{"compound": "monoclinic HfO2", "system": "C–Si defect pair (C_O–Si_Hf), charge state +3, total spin 1/2, O site with CN = 3 (avg. O–Hf 2.08 Å), point group ≈ C1", "method": "PBEsol on HSE06 geometries", "integrated spin density summed over all C sites [electrons]": 0.50, "integrated spin density summed over all Hf sites [electrons]": 0.14, "integrated spin density summed over all O sites [electrons]": 0.33, "integrated spin density summed over all Si sites [electrons]": 0.03}
{"compound": "4H-SiC", "system": "Ti–vacancy defect pair (Ti_Si–V_C), polytype: 4H, defect charge: -1, total spin: 1/2, C site: hexagonal, Si site: quasi-cubic, approx. defect point group: Cs", "method": "r²SCAN on HSE06 geometries", "integrated spin density summed over all C sites [electrons]": 0.27, "integrated spin density summed over all Si sites [electrons]": 0.43, "integrated spin density summed over all Ti sites [electrons]": 0.30}
{"compound": "diamond (C)", "system": "Mg at a substitutional site, net charge 0, S = 1 spin state, roughly trigonal (C_3v)", "method": "HSE06", "integrated spin density summed over all C sites [electrons]": 1.87, "integrated spin density summed over all Mg sites [electrons]": 0.13}
{"compound": "low quartz (SiO2)", "system": "C–Cu defect pair (C_O–Cu_i), q = 0, S = 1/2, approximately C1 symmetry", "method": "HSE06", "integrated spin density summed over all C sites [electrons]": 0.71, "integrated spin density summed over all Cu sites [electrons]": 0.12, "integrated spin density summed over all O sites [electrons]": 0.10, "integrated spin density summed over all Si sites [electrons]": 0.06}
{"compound": "hafnium zirconium oxide HfZrO4", "space_group": "Pc", "system": "C replacing O, polar orthorhombic, layer-by-layer Hf/Zr ordering on (001), defect charge +3, total spin 1/2, O site (nearest neighbors: 2 Hf + 2 Zr, avg. 2.19 Å), defect point group ≈ C1", "method": "DD-PBE0 on HSE06 geometries", "integrated spin density summed over all C sites [electrons]": 0.56, "integrated spin density summed over all Hf sites [electrons]": 0.09, "integrated spin density summed over all O sites [electrons]": 0.26, "integrated spin density summed over all Zr sites [electrons]": 0.09}
{"compound": "diamond cubic Si", "space_group": "Fd-3m", "system": "Zn–C defect pair (Zn_Si–C_i), defect charge -1, electron spin 1/2, point symmetry close to C_2v", "method": "PBEsol on HSE06 geometries", "remark": "a lower, rearranged state exists", "integrated spin density summed over all C sites [electrons]": 0.40, "integrated spin density summed over all Si sites [electrons]": 0.58, "integrated spin density summed over all Zn sites [electrons]": 0.02}
{"compound": "B1 MgO", "system": "C replacing O, charge state -1, total spin 1/2, approximate point group D3d (-3m)", "method": "PBEsol on HSE06 geometries", "integrated spin density summed over all C sites [electrons]": 0.67, "integrated spin density summed over all Mg sites [electrons]": 0.17, "integrated spin density summed over all O sites [electrons]": 0.16}
{"compound": "β-Si3N4", "space_group": "P63/m", "system": "C on Si's site next to C on Si's site, charge +1, spin 1/2, about Cs symmetry", "method": "r²SCAN on HSE06 geometries", "integrated spin density summed over all C sites [electrons]": -0.01, "integrated spin density summed over all N sites [electrons]": 1.01, "integrated spin density summed over all Si sites [electrons]": 0.01}
{"compound": "B4 ZnO", "system": "C replacing O, net charge 0, spin quantum number 1, approx. C1 local symmetry", "method": "PBEsol on HSE06 geometries", "integrated spin density summed over all C sites [electrons]": 1.08, "integrated spin density summed over all O sites [electrons]": 0.46, "integrated spin density summed over all Zn sites [electrons]": 0.46}
{"compound": "monoclinic ZrO2", "space_group": "P21/c", "system": "C interstitial, q = -1, S = 1/2, approximately C1 symmetry", "method": "DD-PBE0 on HSE06 geometries", "remark": "this charge is never the stable one", "integrated spin density summed over all C sites [electrons]": 0.56, "integrated spin density summed over all O sites [electrons]": 0.30, "integrated spin density summed over all Zr sites [electrons]": 0.14}
{"compound": "zinc-blende SiGe", "system": "C–vacancy defect pair (C_Si–V_Si), ordered alloy, charge state +1, S = 1/2, approximately Cs symmetry", "method": "HSE06", "remark": "sensitive to the k-mesh", "integrated spin density summed over all C sites [electrons]": 0.06, "integrated spin density summed over all Ge sites [electrons]": 0.69, "integrated spin density summed over all Si sites [electrons]": 0.25}
{"compound": "sinoite (Si2N2O)", "system": "C–vacancy defect pair (C_N–V_O), q = +2, S = 1/2, approximately C1 symmetry", "method": "PBEsol on HSE06 geometries", "integrated spin density summed over all C sites [electrons]": 0.73, "integrated spin density summed over all N sites [electrons]": 0.13, "integrated spin density summed over all O sites [electrons]": 0.08, "integrated spin density summed over all Si sites [electrons]": 0.06}